First-principles data

crystal, symmetry, system, theory, remark, result
RbAuS2O8, No. 2, -, DFT (r2SCAN), -, average electronic part of the relative permittivity 3.110; long-wavelength index of refraction (isotropic average) 1.764
ordered Ba1.5Sr0.5H3Br, No. 8, -, DFT (r2SCAN), -, average electronic part of the relative permittivity 3.933; long-wavelength index of refraction (isotropic average) 1.983
Fr3At2IBr3Cl3, No. 8, -, DFT (r2SCAN), -, average electronic part of the relative permittivity 3.415; long-wavelength index of refraction (isotropic average) 1.848
Li2SrBr4, C2/m, -, DFT (PBEsol), -, average electronic part of the relative permittivity 2.941; long-wavelength index of refraction (isotropic average) 1.715
MgZn3Si2S8, R-3m, -, DFT (r2SCAN), doubtful, average electronic part of the relative permittivity 6.768; long-wavelength index of refraction (isotropic average) 2.602
Rb2MgGeTe4, I-42m, -0.8% biaxial strain in the (100) plane, DFT (r2SCAN), doubtful, average electronic part of the relative permittivity 5.753; long-wavelength index of refraction (isotropic average) 2.398
Na2GeN2, I4/mmm, -, DFT (r2SCAN), doubtful, average electronic part of the relative permittivity 3.832; long-wavelength index of refraction (isotropic average) 1.957
ordered LaAl0.5In0.5O3, No. 148, -, DFT (r2SCAN), -, average electronic part of the relative permittivity 4.422; long-wavelength index of refraction (isotropic average) 2.103; birefringence (n_e − n_o) -0.075